Simulation summary

wurtzite GaN [P63mc], Sc on Ga's site next to a vacancy of N, charge +1, atom: Sc with 3 N at 2.04 to 2.06 Å, part of the defect; r²SCAN (remark: the vacancy's electrons may be shared out unevenly); Bader charge of Sc (ground state) 1.81 e
single Sc atom on S-deficient freestanding monolayer 1H-WS<sub>2</sub>, two neighbouring S atoms removed from the top surface, as-landed position, atom supplied from below; r2SCAN+rVV10; Bader charge of Sc 1.45 e; Hirshfeld moment of Sc 0.67 μB; net spin moment 1 μB; shortest Sc-S distance 2.37 Å; shortest Sc-W distance 3.30 Å